Calculated properties

At the r2SCAN+rVV10 level, the reaction SiH2I2 → SiH2I* + I* at a full inhibitor layer of aniline (bound by aniline → C6H6N* + ½ H2; 4.5 per nm²), less one molecule per cell, on bare TiN(100) (1.78 nm² cell) (remark: an unconfirmed saddle) shows a Bader partial charge on the reacting Ti atom in the transition-state structure of 1.87 e, a Bader partial charge on the reacting Si atom in the transition-state structure of 2.27 e and a Bader partial charge on the reacting I atom in the transition-state structure of -0.50 e.